Relaxed structures from a DFT study of N on O's site near the interface of amorphous Al2O3 on amorphous InGaZnO4

They can include metastable forms and reference structures, such as a clean host or a free molecule. Learned potentials proposed many of the starting structures, and made any amorphous part.

A periodic cell (Al104Ga40In40NO315Zn40, charge +1), relaxed in HSE06:
540
Lattice="11 11 0 -11 11 0 0 0 25.6374" pbc="T T T"
O -3.425 9.295 0.203
O 7.579 9.496 0.198
O 0.29 9.914 0.248
O 0.309 20.945 0.177
Ga -2.697 3.741 0.299
In 2.537 3.912 0.425
In 2.538 14.915 0.502
O -5.314 7.126 0.639
O 5.751 7.194 0.687
Zn 6.896 11.24 0.686
Zn 3.521 11.546 0.712
Zn -7.521 11.558 0.688
Zn -4.431 10.744 0.803
Ga -5.365 16.243 0.931
In -7.413 7.521 1.042
In -1.557 8.987 1.046
O -5.153 14.101 1.042
In -1.56 20.146 0.975
O -2.085 5.338 1.073
O 3.814 5.375 1.121
In -0.074 6.091 1.101
In 3.577 7.493 1.096
O 1.388 7.669 1.095
Ga 5.63 16.251 1.101
O 1.453 18.788 1.111
O 5.752 14.229 1.191
O -1.836 15.156 1.236
O 3.774 16.389 1.283
In 0.105 17.207 1.285
Zn -0.228 14.023 1.518
O -1.883 2.699 1.607
O -7.656 9.832 1.587
O 3.374 9.773 1.602
O -0.112 12.112 1.585
O -7.948 13.224 1.63
O 0.402 0.948 1.708
Zn 0.029 2.885 1.666
O 2.901 13.186 1.682
Zn 1.506 9.561 1.802
Zn -9.546 9.688 1.82
O 0.929 4.52 2.156
O 5.766 11.339 2.306
O 0.877 15.44 2.258
O 8.786 10.621 2.446
O -5.295 11.23 2.401
O -2.655 17.947 2.356
N -1.331 18.5 2.36
O -1.207 7.437 2.53
O -2.206 10.331 2.516
Ga -5.048 13.08 2.523
Ga 5.79 13.134 2.604
O -4.653 16.304 2.695
Zn -2.675 15.99 2.784
O -4.671 5.528 2.887
Zn -2.551 5.792 2.966
O 4.415 7.601 3.052
O -6.742 7.703 3.061
Ga -0.691 11.212 3.056
Ga 10.362 11.294 3.068
O -3.432 12.83 3.343
In 6.514 7.408 3.438
O 0.469 9.725 3.44
Ga -8.12 13.039 3.44
Zn -2.139 2.844 3.511
In 4.29 9.813 3.507
In -6.796 9.869 3.518
Ga 2.795 13.035 3.498
O 0.375 20.707 3.478
O 1.021 17.71 3.684
O 1.364 6.763 3.794
O 7.157 13.085 3.834
O -6.285 13.549 3.838
Ga 1.462 4.897 3.925
Ga -0.05 7.913 3.909
O 4.556 13.679 3.905
Ga -0.346 18.949 3.945
Zn -5.901 15.646 4.018
Zn 4.956 15.67 4.045
Ga 1.316 15.861 4.026
O 6.179 9.315 4.139
In -3.632 10.795 4.073
In 7.376 10.962 4.109
O 2.915 11.338 4.101
O -8.131 11.367 4.159
Zn 2.835 18.117 4.238
O 1.572 2.995 4.258
O -1.691 4.525 4.279
In -5.029 7.291 4.273
O -5.027 9.343 4.447
O -1.737 15.443 4.37
O -0.892 1.445 4.476
O 3.301 4.983 4.527
Zn 3.281 6.988 4.53
O -0.738 12.257 4.537
O 1.638 14.014 4.518
Zn -2.27 13.608 4.58
O 3.17 16.199 4.611
O -3.141 6.833 4.963
Zn -9.452 10.181 5.021
Zn 1.656 10.165 5.026
O -8.084 8.827 5.119
O 3.076 8.865 5.121
O -3.436 17.956 5.194
O -4.645 15.001 5.373
O -2.344 10.038 5.55
O 8.685 10.137 5.54
Zn 0.148 3.017 5.648
Ga -5.438 13.362 5.567
Ga 5.571 13.379 5.559
O 6.106 15.163 5.602
O -0.36 8.126 5.679
O -0.491 19.127 5.726
O -4.406 11.908 5.799
Zn 0.094 14.048 5.835
O 0.92 4.957 5.866
O 6.363 11.793 5.882
O 0.816 15.974 5.939
In -2.763 4.95 5.96
In -2.862 16.135 5.983
O -5.968 6.835 6.122
O 4.598 6.642 6.261
In 2.723 15.077 6.445
In 2.808 4.157 6.466
In -2.359 8.165 6.484
In -1.185 11.438 6.477
In 9.768 11.585 6.483
In -2.493 19.278 6.54
O 3.997 13.327 6.639
O -6.935 13.357 6.607
O -1.676 13.58 6.585
Zn 0.312 6.588 6.688
O -10.183 10.769 6.734
O 0.879 10.75 6.759
Zn 0.197 17.61 6.755
In -7.146 8.314 6.906
O -1.284 2.65 7.005
In 3.868 8.353 7.014
Zn -8.322 11.973 7.107
O 1.481 2.604 7.185
O -6.811 10.421 7.24
Zn 2.621 11.968 7.225
O -1.587 6.311 7.327
Zn -5.379 5.401 7.387
O 4.109 10.428 7.393
O 1.328 13.629 7.351
O -1.681 17.379 7.392
Zn 5.539 5.555 7.551
In -4.576 10.805 7.561
O 1.688 18.737 7.611
O 1.716 7.745 7.658
In 6.332 10.872 7.708
O -3.561 4.466 7.809
O -3.915 8.81 7.768
O -3.698 15.529 7.813
O 6.979 8.862 7.87
Ga 0.84 9.347 7.995
O 3.972 15.514 8.046
Ga 0.804 20.355 7.951
O 3.987 4.465 8.124
O -2.522 11.465 8.116
O 8.417 11.469 8.141
In -2.942 13.607 8.377
In 8.095 13.592 8.523
O -4.913 12.874 8.58
O 6.066 12.927 8.634
Ga -6.584 13.71 8.615
Ga 4.384 13.741 8.6
O -0.856 9.125 8.693
O -0.864 20.124 8.718
In 0.257 3.047 8.825
Zn -2.399 5.548 8.996
O -6.807 8.352 8.992
Zn -2.516 16.57 9.017
O 4.181 8.373 9.139
Ga -7.082 10.255 9.128
O -7.662 12.171 9.101
In 0.324 14.112 9.118
O 3.292 12.226 9.182
O -5.087 6.147 9.264
O -8.995 9.805 9.339
Ga 3.87 10.26 9.281
O 5.906 6.169 9.409
O 1.961 9.813 9.433
O -0.027 1.115 9.549
O -1.588 14.796 9.5
O -1.539 3.822 9.635
Zn 2.263 7.597 9.617
In -4.695 8.168 9.607
O -0.028 12.141 9.623
Zn 2.271 18.642 9.574
In 6.279 8.207 9.736
O -5.264 10.385 9.715
O 5.679 10.456 9.863
O 1.685 3.901 10.044
In -1.633 10.938 9.964
In 9.369 10.94 9.979
O 1.822 14.994 10.113
O -2.659 7.081 10.213
Ga -1.006 7.941 10.174
Zn -9.324 11.525 10.155
Ga -1.002 18.937 10.194
Zn 1.657 11.526 10.254
O -2.659 18.085 10.268
O 0.486 6.946 10.417
O -6.451 14.413 10.443
O 4.58 14.458 10.416
Ga 4.719 16.324 10.366
O 0.515 17.97 10.423
Ga 4.698 5.282 10.464
Zn -4.841 12.207 10.511
Zn 6.139 12.312 10.581
O -2.911 12.503 10.561
O 8.094 12.533 10.583
O 3.208 6.425 10.82
O 3.237 17.463 10.771
Ga 2.871 3.028 11.23
O -1.254 9.409 11.331
Ga 2.965 14.044 11.292
O -1.263 20.406 11.351
In 1.203 5.341 11.623
In -1.792 2.856 11.743
O -8.814 12.416 11.735
In 1.302 16.426 11.657
O 2.189 12.473 11.791
In -1.882 13.812 11.764
O -5.093 8.518 11.946
O -7.616 9.362 11.873
O 3.384 9.402 11.898
O -5.53 5.964 12.023
Zn -3.435 6.28 11.958
Ga -6.75 7.549 11.989
Ga 4.214 7.537 12.022
O 5.887 8.503 11.979
Zn -3.459 17.293 11.998
O 5.432 5.953 12.11
O -0.109 14.759 12.111
O -5.705 12.201 12.216
O -0.043 3.706 12.267
O 5.235 12.271 12.263
O -2.873 4.525 12.4
Zn -6.011 10.335 12.434
Zn 5.002 10.371 12.427
O -2.899 15.526 12.409
O 2.848 4.27 12.547
O 2.88 15.297 12.593
O -0.877 1.102 12.808
O -0.841 12.162 12.844
Ga 0.946 1.265 13.076
Ga -1.202 8.937 13.119
Ga -1.21 19.951 13.144
O -2.691 7.754 13.208
Ga 0.976 12.316 13.152
O -2.709 18.767 13.245
Ga -8.722 9.096 13.342
Ga 2.288 9.144 13.38
O 0.538 19.256 13.444
Zn 4.351 4.896 13.49
O 0.551 8.299 13.45
Zn 4.401 15.968 13.46
O 3.281 18.331 13.514
O 3.253 7.388 13.552
O 0.605 5.624 13.662
Ga -5.045 13.028 13.678
Ga 5.934 13.071 13.725
O 0.593 16.598 13.677
Ga -4.299 8.44 13.758
Ga 6.681 8.45 13.794
O -3.189 13.201 13.776
O 7.784 13.193 13.797
O -9.475 10.736 13.917
Al -0.039 15.001 13.872
O 1.53 10.784 13.975
O -5.125 14.819 14.037
O 5.896 14.875 14.047
Al 0.075 4.003 14.052
Al -3.223 4.067 14.066
O -4.736 10.189 14.076
O 6.233 10.2 14.088
Al -3.26 15.079 14.08
O 1.026 2.543 14.341
O 1.008 13.679 14.35
O -1.513 9.935 14.606
O 9.492 9.938 14.641
Al 0.662 6.992 14.669
Al 0.64 17.972 14.688
O -1.537 3.815 14.846
In -1.698 12.054 14.812
In 9.295 12.066 14.805
O -1.537 14.895 14.839
O -3.501 5.581 15.05
O -7.879 9.223 15.1
O -3.551 16.592 15.057
O -5.238 7.604 15.211
O 5.736 7.627 15.248
O 3.104 9.251 15.153
Al -7.336 7.505 15.329
O 4.132 5.715 15.374
Al 3.643 7.525 15.359
O -5.663 12.447 15.364
O 5.302 12.465 15.392
O 4.152 16.703 15.377
O -0.787 7.242 15.621
O -0.799 18.231 15.646
Al -9.044 10.43 15.652
Al 1.944 10.452 15.716
Al -4.802 10.928 15.673
Al 6.165 10.943 15.687
O 3.091 3.414 15.837
Al -5.143 5.666 15.826
O 1.979 6.781 15.777
O 1.991 17.764 15.75
O 3.065 14.412 15.875
Al -5.174 16.713 15.865
Al 1.429 2.53 16.085
O 0.687 4.269 16.125
Al 2.462 5.056 16.107
Al -2.345 6.492 16.073
Al -1.166 8.974 16.067
Al 1.376 13.555 16.123
Al 2.493 16.062 16.13
Al -2.368 17.491 16.073
Al -1.164 19.971 16.109
O -3.167 11.302 16.233
O 7.804 11.321 16.229
O -8.747 11.995 16.296
O 2.222 12.03 16.335
O -2.8 8.244 16.379
O 8.185 8.246 16.38
O 0.455 9.679 16.41
O -0.485 12.896 16.392
Al -6.386 13.762 16.398
Al 4.586 13.764 16.445
O 0.697 15.278 16.428
O 0.488 20.647 16.369
O -0.456 1.871 16.465
Al -1.155 3.577 16.662
Al -1.16 14.586 16.681
O -5.446 9.75 16.795
O 5.519 9.767 16.818
O -5.254 15.11 16.792
O 5.759 15.087 16.789
Al -4.484 8.204 16.925
Al 6.508 8.237 16.948
O -2.056 5.138 17.205
O -2.934 13.796 17.222
O 8.095 13.801 17.24
O -2.09 16.136 17.21
O -7.013 7.678 17.282
O 3.958 7.679 17.315
O -4.33 6.378 17.359
O -4.355 17.409 17.386
Al -3.701 4.307 17.62
Al -3.713 15.305 17.628
O -8.258 10.156 17.681
O 2.708 10.182 17.71
Al -6.79 9.32 17.834
Al -3.086 12.15 17.778
Al 7.89 12.152 17.782
O 2.539 5.212 17.876
Al 4.174 9.327 17.863
O -6.703 12.908 17.896
O 2.602 16.236 17.889
O 4.283 12.931 17.954
O 1.555 2.571 18.054
Al 0.97 9.585 18.121
Al -8.365 12.038 18.124
O 1.51 13.541 18.134
Al 1 20.57 18.073
Al 2.621 12.064 18.175
Al 2.732 6.879 18.346
Al 2.768 17.898 18.333
O -0.666 3.506 18.491
O -0.739 14.481 18.54
Al 1.126 15.334 18.484
O 1.382 18.936 18.546
O -0.82 20.082 18.521
Al -0.111 1.777 18.6
Al 1.153 4.299 18.616
O 1.379 7.951 18.586
O -0.81 9.078 18.581
O -4.264 8.474 18.712
O 6.743 8.514 18.727
O -4.503 11.527 18.654
O 6.48 11.544 18.667
O 9.329 11.793 18.731
O -10.121 11.197 18.801
O -1.672 11.821 18.774
Al -0.109 12.809 18.77
O 0.125 5.742 18.886
O 0.84 11.193 18.9
O 0.089 16.742 18.861
Al -3.786 6.762 19.138
Al -3.797 17.802 19.147
Al -1.533 5.037 19.202
Al -1.547 16.036 19.23
Al -0.306 18.426 19.249
O -3.532 4.728 19.326
O -2.052 6.819 19.335
Al -0.302 7.425 19.286
O -3.556 15.727 19.339
Al -5.905 12.474 19.427
O -2.066 17.822 19.35
Al 5.105 12.505 19.489
O -6.425 9.353 19.617
O 4.543 9.352 19.645
Al 9.469 10.286 19.636
Al -1.491 10.303 19.656
Al -4.599 9.953 19.776
Al 6.374 9.977 19.804
O -7.627 11.841 19.865
O 3.331 11.877 19.908
O 3.504 17.764 19.932
O 3.463 6.739 19.958
O 1.875 4.238 20.332
O 1.866 15.276 20.279
O 0.451 1.904 20.407
O -5.026 6.377 20.357
O 5.949 6.406 20.351
O -5.084 13.818 20.389
O -2.986 10.138 20.49
O 7.99 10.188 20.511
O 0.435 12.906 20.545
O 5.98 13.795 20.458
Al -6.129 7.756 20.715
Al 4.843 7.778 20.745
Al -10.039 11.195 20.682
Al -4.885 15.641 20.736
O -8.955 9.749 20.807
Al 0.974 11.185 20.779
Al 6.154 15.608 20.774
O -1.224 4.686 20.929
O 2.063 9.742 20.871
Al -7.267 10.401 20.933
O -5.388 11.341 20.894
O 5.555 11.352 20.902
Al 2.951 5.46 21.048
O 0.118 7.443 21.011
Al 3.746 10.469 20.976
O -1.242 15.673 20.969
Al 2.955 16.478 21.002
O 0.127 18.476 20.956
O -0.564 10.354 21.109
O -0.556 21.367 21.054
Al 1.298 2.976 21.441
O -4.787 8.773 21.448
Al 1.34 14.058 21.445
O 6.202 8.793 21.463
O 4.383 4.565 21.637
O 4.365 15.567 21.625
Al -4.48 12.701 21.682
Al 1.65 19.179 21.735
Al 0.078 5.739 21.793
Al 1.679 8.136 21.771
Al 6.582 12.668 21.827
Al 0.098 16.794 21.807
O 3.617 8.244 22.014
O -7.348 8.313 21.963
Al -3.354 9.514 22.088
Al 7.585 9.646 22.142
O 1.888 17.342 22.109
O 1.839 6.25 22.155
O -2.806 13.204 22.161
O 8.257 13.326 22.247
O -3.842 15.794 22.249
O -3.805 4.813 22.278
Al -2.222 14.999 22.256
Al -2.121 4.156 22.368
O -8.294 13.432 22.438
O -9.998 11.48 22.494
O 2.69 13.423 22.471
O 0.44 3.928 22.613
O 0.999 11.388 22.596
O 0.588 15.088 22.623
O -7.129 10.907 22.729
O 3.847 10.929 22.794
Al -0.388 21.268 22.845
O -1.92 8.964 22.948
Al -0.37 10.15 22.872
Al -6.851 14.325 22.877
Al 4.117 14.36 22.907
O 9.069 9.149 22.986
O 6.982 11.128 23.022
O -1.172 5.864 23.094
O -3.898 10.996 23.081
O -5.425 13.265 23.087
O 5.595 13.41 23.132
O -1.037 17.091 23.098
O 0.774 19.885 23.238
O 0.778 8.785 23.279
Al -8.525 11.846 23.261
Al 2.449 11.862 23.348
O -5.942 6.447 23.587
O 5.07 6.491 23.586
Al -6.868 7.885 23.584
Al 4.165 7.944 23.64
Al -4.374 16.828 23.606
Al -4.433 5.672 23.688
Al -1.7 7.379 23.747
Al -5.637 10.749 23.664
Al -2.596 12.217 23.671
Al -1.646 18.539 23.735
Al 5.341 10.849 23.754
Al 8.666 12.706 23.873
O -1.714 14.749 23.969
O -1.102 11.386 24.119
O -3.367 18.204 24.141
O -1.701 3.518 24.198
O -3.393 7.049 24.154
O -5.616 9.067 24.213
O 10.005 11.562 24.166
Al 0.075 3.927 24.297
O 5.385 9.14 24.254
Al 0.04 15.062 24.26
O -6.939 14.369 24.642
O 4.011 14.468 24.675
O 2.836 19.04 24.724
O 2.861 8.067 24.783
O -8.845 11.578 24.924
Al 1.069 8.371 25.011
O 2.079 11.636 25.019
O -3.482 12.976 25.02
Al -5.363 13.443 24.989
Al 5.689 13.662 25.026
O -4.295 15.74 25.038
Al 1.053 19.414 24.975
O -4.351 4.543 25.087
Al -4.453 8.07 25.119
O 0.983 5.136 25.164
O -0.729 7.64 25.21
Al 6.586 8.216 25.187
O -5.781 11.656 25.211
O 5.155 11.831 25.228
O 7.484 12.956 25.201
O 0.372 13.614 25.239
O -0.689 18.688 25.216
O 0.596 2.598 25.34
O 0.958 16.144 25.31
Al 0.316 11.783 25.442
Ga -2.824 14.672 25.449
Al 0.442 0.768 25.466
